{"formula": "Ge4Si", "sg": "C2/m", "xc": "optB88-vdW", "theoretical E_gap (HOMO-LUMO) [eV]": 0.066}
{"formula": "epsilon-VPO5", "sg": "Cc", "xc": "DFT (r2SCAN)", "theoretical widest DOS gap near the Fermi level E_F [eV]": 1.991, "theoretical E_gap (HOMO-LUMO) [eV]": 1.991}
{"formula": "CaO2 (010)", "sg": "C2/c", "case": "3.5 Å thick", "xc": "hybrid DFT (HSE06)", "surface energy γ [J/m^2]": 0.96}
{"formula": "Ba2Al3GaO8", "sg": "P3", "xc": "WC", "remark": "doubtful: it includes the strain energy of another functional's geometry", "energy relative to the composition-weighted average of BaAl2O4 and BaGa2O4 in their P6322 forms [meV atom⁻¹]": 2.573}
{"formula": "Mg3SiTe", "sg": "Pm-3m", "xc": "DFT (r2SCAN)", "a-axis length [angstrom]": 5.018, "ρ_calc [g/cm^3]": 3.004, "average nearest-neighbour interatomic distance [angstrom]": 2.717, "mean bond length at the Si site for 6-fold coordination [angstrom]": 2.509}
{"formula": "Cu2ZnSiO4 (010)", "sg": "C2/m", "case": "7.0 Å thick", "xc": "SCAN+rVV10", "remark": "doubtful: it includes the strain energy of another functional's geometry", "surface energy γ [J/m^2]": 1.09}
{"formula": "Hf3Zr2SSe9", "sg": "P3m1", "case": "substitutional Bi impurity at the Se site (site 1 of 9), site fraction 1/36", "xc": "optPBE-vdW", "remark": "doubtful: the moment doesn't fit the electron count, so bands are partly filled on this k-mesh", "theoretical E_gap (HOMO-LUMO) [eV]": 0.000}
{"formula": "Y2Fe3Al", "sg": "R-3m", "xc": "DFT (r2SCAN)", "N(E) within ~0.4 eV of E_F [states/eV per atom]": 0.934, "near-E_F spin polarization [%]": -40.40, "highest spin moment of any atom [μ_B]": 2.179}